compound, space group, case, functional, remark, surface energy [J/m2]
GaAlGeO5, P21/c, (100) surface, DFT-r2SCAN, -, 1.1
hexagonal CaAlSbTe(10-10) surface, "P6_3mc, No. 186", -, r2SCAN+rVV10, -, 0.5
rhombohedral Eu3Sc4O9(01-12) surface, "R3, No. 146", -, DFT-r2SCAN, perhaps lowered by a distortion, 1.1
Ti3VIr2O, Fd-3m, (110) surface, DFT-r2SCAN, -, 2.4
hexagonal SrZrN2(10-10) surface, "P6_3/mmc, No. 194", -, DFT-r2SCAN, -, 1.1
monoclinic Cs11NaMg2Ge16(001) surface, "P2_1, No. 4", -, DFT-r2SCAN, -, 0.2
HfGa, Cmcm, (101) surface, DFT-r2SCAN, -, 1.8
Ba16OsW7O40, Cm, (100) surface, DFT-r2SCAN, -, 0.6